DFT results

r2SCAN run on tetragonal Cd2GeSiP4 (I-4) finished: ion-clamped dielectric constant (r²SCAN) = 10.20
HSE06 run on hexagonal Zr3Nb2N6 (P63/mmc) finished: heat of formation = -1.47 eV/atom